Calculated properties

| formula | functional | VBM of the film relative to the substrate [eV] | CBM of the film relative to the substrate [eV] |
|---|---|---|---|
| film of TiO2(112) (I41/amd) on ThOS(001) | r2SCAN+rVV10 with HSE06 band edges | -2.05 | -0.31 |
| film of cubic CdSe(110) on rhombohedral CuAlO2(01-12) | r2SCAN+rVV10 with HSE06 band edges | 0.34 | -1.77 |
| Fm-3m GeTe(110) on Pmc21 AlInN2(100) [wurtzite (11-20)] | r2SCAN+rVV10 with HSE06 band edges | 1.67 | -0.57 |
| I-42d CdGeAs2(110) on P63/mmc MoS2(0001) | r2SCAN+rVV10 with HSE06 band edges | 0.48 | -0.51 |